DFT results

At the GGA-PBEsol level, tetragonal TiPbO₃ (P4mm) shows a theoretical bandgap of 1.89 eV. At the GGA-PBE level, vacancy-ordered double perovskite SnCs₂I₆ shows a theoretical bandgap of 0.27 eV. According to LDA, ferroelectric orthorhombic HfO₂ has a theoretical bandgap of 4.28 eV. Experiment gives HfO2 (monoclinic, P21/c) a band gap of 5.8 eV. At the WC level, Sn₅SeTe₄ (C2/m) shows a theoretical bandgap of 0.00 eV. According to GGA-PBEsol, InTi₂N (P6₃/mmc) has a theoretical bandgap of 0.00 eV. When InTi2N (P63/mmc) is measured, the band gap is 0 eV (Cr2AlC type, a metal, no gap). At the WC level, AlInAsSb (R3m) ((0001) in-plane biaxial strain of -1.2%) shows a theoretical bandgap of 0.00 eV. According to GW (G0W0 from PBE), AlN (Fm3̄m) (+1.2% shear deformation between [001] and [110]) has a theoretical bandgap of 5.94 eV. Experiment gives unstrained AlN (P63mc) a band gap of 6.0 eV (direct). According to PBE+D3(BJ), CuPt-ordered AlGaAs₂ (R3m) has a theoretical bandgap of 0.67 eV. According to LDA, PNbO₄ (Cmmm) has a theoretical bandgap of 0.00 eV. According to r²SCAN, CsCl-type CsH (Pm3̄m) (+0.75% shear deformation between [110] and [001]) has a theoretical bandgap of 3.10 eV. As measured, CsH (Fm-3m) has a band gap of 4.4 eV (at zero pressure). According to HSE06@PBE, a 2D form of PtO₂ (+0.8% in-plane biaxial strain) has a theoretical bandgap of 3.18 eV. At the PBE+D3(BJ) level, In₄TeSe₂S (P3m1) shows a theoretical bandgap of 0.26 eV. According to HSE, MgHg4S5 (I-4) has a theoretical bandgap of 1.16 eV. According to GGA-PBEsol, CrCuSeTe (P3m1) (+0.8% uniaxial strain along [0001]) has a theoretical bandgap of 0.00 eV. According to TPSS, ZrAl₄MgN₆ (Cm) has a theoretical bandgap of 3.41 eV. According to GGA-PBE, Mo₂SSe₃ (P3m1) ((0001) in-plane biaxial strain of +0.75%) has a theoretical bandgap of 0.65 eV. According to GGA-PBE, VNbTa (Imma) ((001) in-plane biaxial strain of -1.5%) has a theoretical bandgap of 0.00 eV. At the HSE06@PBE level, HfSiC₂ (R3m) (+2.25% shear deformation between [112̄0] and [11̄00]) (remark: doubtful: the k-points may have missed a band edge, or a crossing of bands) shows a theoretical bandgap of 1.99 eV. According to HSE06@PBE, cubic perovskite TaNaO₃ (+3% (001) biaxial strain, out-of-plane dimension fixed) has a theoretical bandgap of 3.95 eV. In experiments on TaNaO3 (perovskite), the band gap is 4.0 eV (undoped photocatalyst). At the GGA-PBEsol level, BiLaNa₂Sb (P4/nmm) shows a theoretical bandgap of 0.00 eV. According to mBJ, CSiO4 (Imm2) (at 7.5 GPa) has a theoretical bandgap of 9.08 eV. At the GGA-PBEsol level, InPtMn (P6₃/mmc) shows a theoretical bandgap of 0.00 eV. According to GGA-PBEsol, Sb2AlP3 (P-6m2) (on the lattice of Sb2GaP3) has a theoretical bandgap of 0.00 eV. At the PBE+D3(BJ) level, Zn₂PBr (R3m) (+3.38% shear deformation between [112̄0] and [11̄00]) shows a theoretical bandgap of 0.00 eV.